Calculated properties

Neutral Zn on the Rh site in RhAg$_{3}$Zn$_{4}$ (P4/mmm) (32-atom cell) was studied in DFT (r2SCAN), where its DOS near E$_{F}$ (about ±0.4 eV) equals 0.261 states/eV per atom.